Within r2SCAN, La2Mg4PdCu in Amm2 is found to have an absorptive part of the interband relative permittivity at 3 eV of 6.9 and an absorptive part of the interband relative permittivity at 5 eV of 5.8. YScCu4 in F-43m was studied in r2SCAN, where its absorptive part of the interband relative permittivity at 3 eV equals 8.4 and its absorptive part of the interband relative permittivity at 5 eV equals 8.8. Within r2SCAN+rVV10, rock-salt lanthanum antimonide is found to have an absorptive part of the interband relative permittivity at 0.5 eV of 6.3, an absorptive part of the interband relative permittivity at 0.75 eV of 12, an absorptive part of the interband relative permittivity at 1 eV of 11, an absorptive part of the interband relative permittivity at 1.25 eV of 12, an absorptive part of the interband relative permittivity at 1.5 eV of 11 and an absorptive part of the interband relative permittivity at 2 eV of 9.0. Within r2SCAN, W4Mo5 in I4/mmm is found to have an absorptive part of the interband relative permittivity at 0.5 eV of 22, an absorptive part of the interband relative permittivity at 0.75 eV of 23, an absorptive part of the interband relative permittivity at 1 eV of 21, an absorptive part of the interband relative permittivity at 1.25 eV of 18, an absorptive part of the interband relative permittivity at 1.5 eV of 20 and an absorptive part of the interband relative permittivity at 2 eV of 29.